First-principles data

Within r²SCAN, the 18 In atoms in a-In–Ga–Zn–O with cation ratio In:Ga:Zn = 1:2:1 (non-defective cell, melt-quench realization 2) (remark: not checked against measurements; a learned potential made the glass) is found to have an rms deviation of per-atom initial-state In 1s shifts from their mean of 0.24 eV, a most negative In 1s core-level binding-energy shift from the average (initial-state approximation) of -0.74 eV and a most positive initial-state In 1s chemical shift from the average binding energy of these indium atoms of 0.35 eV.
the reaction Al(CH3)2ClI* + Cu* → Al(CH3)ClI* + Cu(CH3)* on Al-terminated θ-CuAl2(001) was studied in harmonic transition-state theory on optB88-vdW//rev-vdW-DF2 (remark: the same calculation in rev-vdW-DF2 missed its lab check on barriers; the path may rise further; a lower minimum than the products' lies just after the saddle; only an estimate, as no saddle converged), where its lg(k_rev/s⁻¹) at 300 °C, site-normalised, unit coverages equals 6.3.
Within LAK with a full core hole on r2SCAN geometries, an O atom (neighbours Zn at 1.94 Å (which has 4 O), In at 2.09 Å (5 O), In at 2.24 Å (6 O), Zn at 2.27 Å (4 O); 1.68 Å from the defect) at an O vacancy (charge +2; the missing O was bonded to 1 In and 3 Zn; nearest metals Zn at 1.9 Å, In at 2.1 Å, Zn at 2.2 Å, Zn at 3.1 Å and Zn at 3.2 Å) in amorphous In-Zn oxide (In:Zn = 1:1) (1 eV broadening, energy scale calibrated to ZnO's measured peak) (remark: not checked against measurements; a learned potential made the glass) is found to have a X-ray absorption cross-section σ at O K-edge peak 1 of 4 of 0.99 Mb, an O K-edge XANES peak height (absolute cross section, 2nd of 4 peaks) of 0.59 Mb, an oxygen K-edge X-ray absorption cross section at peak 3 of 4 of 0.65 Mb and a photoabsorption cross-section σ at O K-edge peak 4 of 4 of 0.52 Mb.
the surface reaction HCN_ads → CH_ads + N_ads on single-crystal Ru(0001) was studied in harmonic transition-state theory on RPBE//rev-vdW-DF2, where its log10 kf(200 °C) in s⁻¹ equals 6.6, its log10 kf(300 °C) in s⁻¹ equals 7.7, its log10 kf(400 °C) in s⁻¹ equals 8.5, its lg(k_rev/s⁻¹) at 300 °C, site-normalised, unit coverages equals -1.6 and its reactive sticking coefficient at 300 °C (log10) equals 0.0.
An O atom (bonded to 3 Ga; 2.91 Å from the defect) at an O vacancy holding two H (charge 0; as two H on metals; the missing O was bonded to 3 Ga; nearest metals Ga at 2.0 Å, Ga at 2.0 Å, Ga at 2.5 Å, Ga at 3.2 Å and Ga at 3.6 Å) in amorphous indium gallium oxide with an atomic In:Ga ratio of 1:5 was studied in r²SCAN (remark: such values missed their lab check; a learned potential made the glass), where its ¹⁷O QCC (C_Q) equals 4.76 MHz and its electric field gradient asymmetry parameter equals 0.66.
Within RPBE//rev-vdW-DF2, the reaction cyclo[CH(SiI3)CHCHCHCH]* → cyclo[CH(SiI2)CHCHCHCH]* + I* on Si-terminated hexagonal MoSi2(10-11) (remark: not checked against measurements; the surface itself rearranges) is found to have a reaction energy relative to isolated adsorbed species, without coadsorbate interactions of -0.31 eV.
Within scalar-relativistic r2SCAN, an isolated pair of neutral Ca and Rh atoms (lowest electronic state found) is found to have an energy of the second-lowest electron configuration found relative to the lowest at r = 0.25 Å of 0.54 eV, an energy of the second-lowest electron configuration found relative to the lowest at r = 0.3 Å of 0.17 eV, an energy of the second-lowest electron configuration found relative to the lowest at r = 0.35 Å of 0.37 eV, an energy of the second-lowest electron configuration found relative to the lowest at r = 0.4 Å of 0.71 eV, an energy of the second-lowest electron configuration found relative to the lowest at r = 0.5 Å of 0.05 eV and an energy of the second-lowest electron configuration found relative to the lowest at r = 0.6 Å of 0.79 eV.
nitrogen substituting for oxygen in amorphous Ga2O3 (averaged over sites, EF = CBM, ½N2 and ½O2 references) was studied in r²SCAN (remark: a learned potential made the glass; not checked against measurements, and a related check on crystals missed; a single hole may be bound too weakly), where its formation energy in charge state 0 equals 4.63 eV.
Within optB88-vdW//rev-vdW-DF2, Ti(CH3)Cl3 adsorbed on Si-terminated C54-TiSi2(111) (remark: the same calculation in rev-vdW-DF2 missed its lab check; some starts fell apart, so it may be short-lived) is found to have an Ead (negative = bound) of -1.14 eV and a formation energy referenced to solid Ti and gas-phase CH4, HCl and H2 of -4.31 eV.
A Zn atom (bonded to 4 O; 3.52 Å from the defect) at an O vacancy holding one H (charge +1; as H on metal; the missing O was bonded to 2 Ga and 1 Zn; nearest metals Ga at 1.8 Å, Ga at 2.1 Å, Ga at 3.2 Å, Zn at 3.4 Å and Zn at 3.4 Å) in a-In–Ga–Zn–O with cation ratio In:Ga:Zn = 1:1:2 was studied in r²SCAN (remark: such values missed their lab check; a learned potential made the glass; includes a lasting rearrangement of the glass), where its ⁶⁷Zn NQCC (C_Q) equals -18.2 MHz and its electric field gradient asymmetry parameter equals 0.04.
freestanding monolayer 2H-WSe2 under 4% biaxial tension with one W vacancy was studied in rev-vdW-DF2 (remark: not checked against measurements), where its E_f(q = 0), μ_W = μ(bcc W) equals 4.49 eV, its zero-charge formation energy in W-rich growth conditions equals 4.49 eV and its zero-charge formation energy in Se-rich growth conditions equals 3.13 eV.
An O atom (bonded to 2 Si at 1.63 Å with an angle of 163°; 3.3 Å from the defect's centre; 2.2 Å into the amorphous SiO2 from the interface) at a Si dangling bond (backed by three Si) with added F (charge 0; at the interface) in a stack of SiO2 on Si(001) was studied in r2SCAN ΔSCF on HSE06 geometries (remark: atoms' shifts narrowly missed their lab check; one small model of the interface), where its O 1s core-level shift (CLS) referenced to the same atom in the defect-free cell equals -0.10 eV.